Calculated properties

When Sc2WAl3 (P4332) is calculated with DFT (r2SCAN), the net magnetic moment is 0.00 μB per atom.

When LuScO3 (R-3) is calculated with DFT (r2SCAN), the net magnetic moment is 0.00 μB per atom.

We ran DFT (r2SCAN) on petedunnite (CaZnSi2O6) (C2/c) and found that its net magnetic moment is 0.00 μB per atom.

When Cs3W2Si2N8 (Pmm2) is calculated with DFT (r2SCAN) (remark: the magnetic order is undecided), the net magnetic moment is 0.07 μB per atom.

When Sr2Zr10Bi2N5 (I-4m2) is calculated with DFT (r2SCAN), the net magnetic moment is 0.00 μB per atom.

When BiAsO3 (Pnma) is calculated with r²SCAN+rVV10, the net magnetic moment is 0.00 μB per atom.

When Pd3Ge2 (Pnma) is calculated with DFT (r2SCAN), the net magnetic moment is 0.00 μB per atom.

When Fe12Co9Ge2C6 (Fm-3m) is calculated with DFT-PBEsol, the net magnetic moment is 0.34 μB per atom.